{"compound": "Ag6Si2O7", "space_group": "P2/c", "system": "under uniaxial strain of +1.5% in the [010] direction", "method": "DFT-r2SCAN", "median energy of optical transitions [eV]": 5.917, "E_strained − E_unstrained [meV atom⁻¹]": 0.414, "uniaxial normal stress (compression negative) [GPa]": 0.912}